Simulation summary

Crystal, Space group, Theory, Remark, Calculated direct band gap [eV]
PClF4, "Cmcm, orthorhombic", HSE06, -, 7.37
CsTmCoS3, "Cmcm, orthorhombic", HSE06, 4f levels left out, 2.55
Mg2In4Se3S5, "Cm, monoclinic", HSE06, -, 1.45
Sr2Fe3O3Se2, "Pbam, orthorhombic", HSE06, -, 3.22